First-principles data

At the PET-OMat-S (machine-learned potential) level, Rb2CuAuI4Br2 (Fmmm) (remark: doubtful: the cell and its end members may not have kept one structure) shows an energy of mixing from Rb2CuAuI6 and Rb2CuAuBr6 in the I4/mmm structure of 12.63 meV/atom.